formula & symmetry & system & method & remark & result \\
\hline
BaMg14Ga & Amm2 & Li-for-Mg substitution (site 1 of 7), 1 in 28 & LDA & - & DOS within ~0.4 eV of E_F 0.458 states/eV per atom \\
δ-TiN & - & neutral missing Ti atom, 32-atom cell & PBE & - & DOS within ~0.4 eV of E_F 0.417 states/eV per atom \\
SrAg2AlSb & I4mm & Na substituting for Sr, 1 in 5 & PBEsol & - & DOS within ~0.4 eV of E_F 0.295 states/eV per atom \\
Li3TlTe3 & Pm-3m & neutral missing Tl atom, 28-atom cell & PW91 & - & DOS within ~0.4 eV of E_F 0.479 states/eV per atom \\
WReO6 & P4/mmm & - & PBE & - & DOS within ~0.4 eV of E_F 0.167 states/eV per atom \\
Li18Si5Ge3 & P3m1 & - & PW91 & - & DOS within ~0.4 eV of E_F 0.202 states/eV per atom; energy relative to the composition-weighted average of Li9Ge4 and Li9Si4 in their P63/mmc forms 2.861 meV per atom \\
Zr2OsCu & P4/mmm & - & PBE & - & DOS within ~0.4 eV of E_F 0.743 states/eV per atom \\
Si2CGe & Cm & neutral missing Ge atom (site 2 of 3), 24-atom cell & PBEsol & - & DOS within ~0.4 eV of E_F 0.151 states/eV per atom \\
RbCu4S3 & P4/mmm & - & PBE & doubtful & DOS within ~0.4 eV of E_F 0.409 states/eV per atom \\
NbWS3Se & P3m1 & neutral missing S atom (site 3 of 3), under +2% of biaxial strain in the (0001) plane, 24-atom cell & PBE+D3(BJ) & doubtful & DOS within ~0.4 eV of E_F 0.461 states/eV per atom \\
YCuZn2 & Fm-3m & - & PBEsol & - & DOS within ~0.4 eV of E_F 0.364 states/eV per atom; highest Γ-point phonon frequency of the simulation cell 222.8 cm^-1 \\
anti-CdI2-type Ag2F & - & neutral Ag self-interstitial, 27-atom cell & PBEsol & - & DOS within ~0.4 eV of E_F 0.147 states/eV per atom \\
TiNbSi4 & Amm2 & neutral Nb antisite on the Ti site, 30-atom cell & r²SCAN+SOC & - & DOS within ~0.4 eV of E_F 0.385 states/eV per atom \\
W2Co2BAs & Pmn2_1 & - & PBEsol & - & DOS within ~0.4 eV of E_F 0.666 states/eV per atom \\
Hf3ZrC4 & Cmmm & neutral missing Zr atom, 32-atom cell & optB88-vdW & - & DOS within ~0.4 eV of E_F 0.277 states/eV per atom \\
TiNbH4 & R-3m & neutral missing H atom (4-fold site), 24-atom cell & r2SCAN & - & DOS within ~0.4 eV of E_F 0.404 states/eV per atom \\
cubic ZrN & - & B-for-N substitution, 1 in 16 & PBEsol & - & DOS within ~0.4 eV of E_F 0.316 states/eV per atom \\
Ge6SnC & Cm & - & LAK & - & DOS within ~0.4 eV of E_F 0.044 states/eV per atom \\
TaWMo2S8 & Pmm2 & neutral Mo-on-S antisite (next to 2 Mo and 1 W), 24-atom cell & LDA & - & DOS within ~0.4 eV of E_F 0.303 states/eV per atom \\
Hf6CN5 & P2/m & - & vdW-DF2 & - & DOS within ~0.4 eV of E_F 0.275 states/eV per atom \\
Lu4SeS3 & Pm-3m & - & PBE & - & DOS within ~0.4 eV of E_F 0.413 states/eV per atom; Hill-averaged shear modulus G_H 35.98 GPa; Young's modulus (Voigt–Reuss–Hill average) 96.08 GPa; highest Γ-point phonon frequency of the simulation cell 263.5 cm^-1; energy relative to the composition-weighted average of LuS and LuSe in their Fm-3m forms 22.09 meV per atom \\
HfZrGe2S2 & P4mm & - & PBEsol & doubtful & DOS within ~0.4 eV of E_F 0.201 states/eV per atom \\
Sn2S3Te & P3m1 & neutral missing S atom (site 2 of 3), 24-atom cell & PBE+D3(BJ) & - & DOS within ~0.4 eV of E_F 0.280 states/eV per atom \\
TaNbRe2Si8 & P-1 & - & LDA & - & DOS within ~0.4 eV of E_F 0.215 states/eV per atom \\